First-principles data

According to RPBE ΔSCF on r2SCAN+rVV10 geometries, a surface W atom (bonded to 10 W, and to N and Zr of the adsorbate; 0.1 Å above the adsorbate-free surface's top heavy atom) beside intact adsorbed ZrCp(NMe2)3 on uncovered (110) face of tungsten (adsorption density 0.88 nm⁻²) (remark: its lab check passed, but had no case like this; partly dissociated, with a bond stretched by over 18%) has a W 4f7/2 core-level binding energy relative to EF (calibrated against one experimental peak) of 31.17 eV and a ΔEB(W 4f7/2) relative to the substrate line of -0.22 eV.

At the r2SCAN ΔSCF level, a W atom (bonded to 1 H at 1.86 Å and 10 W at 2.66 to 3.23 Å; bonded to the added H; 2.1 Å into the electrode from the electrode's outer plane) at interstitial H (3.3 Å into the electrode from the electrode's outer plane) in a stack of sandwich of m-phase HfO2(010) between tungsten (110) slabs (oxygen content raised by 5.6 atoms per nm²) (remark: atoms' shifts narrowly missed their lab check; one small model of the interface) shows a W 4f7/2 BE (vs. EF, calibrated to one measured line) of 31.24 eV and a W 4f BE shift vs. the mean BE inside the defect-free electrode of 0.14 eV.

At the LAK ΔSCF on r2SCAN geometries level, a W atom (bonded to 14 W at 2.73 to 3.22 Å; 4.4 Å into the electrode from the electrode's outer plane) in a stack of Al2O3 (amorphous) between the (110) faces of two tungsten electrodes (remark: atoms' shifts narrowly missed their lab check; one small model of the interface; the stack has a lower, rebuilt form) shows a W 4f7/2 BE (vs. EF, calibrated to one measured line) of 31.17 eV and a W 4f CLS vs. mean BE inside the electrode of -0.01 eV.

At the HSE06 ΔSCF on r2SCAN+rVV10 geometries level, a W atom (in F6W; bonded to 6 F, and to O of the surface) of reacted WF6 (turned into F6OW (with O from the slab, on Al)) on AlN(10-10) with 1 ML of OH on Al and 1 ML of H on N (1 ML = one per top-layer atom of that element) (adsorption density 1.08 nm⁻²) (remark: its lab check passed, but had no case like this; the surface is metastable, as it has a lower form; its calibration, in a metal, may not carry over; other products may be lower; less sure, as electrons probably drifted into a level that the hole pulls down; functionals disagree widely; less sure for a transition metal in a compound) shows a W 4f7/2 binding energy (referenced to the vacuum level of the adsorbate-free surface, calibrated to one measured line) of 42.65 eV.